Calculated properties

Rb2NaInCl6 in Fm-3m by G0W0+BSE => median photon energy hν for optical transitions 10.70 eV
Sn₂SrS₃ in I4/mmm, in the CaSn₂S₃ lattice by DFT-HSE06 => median photon energy hν for optical transitions 2.507 eV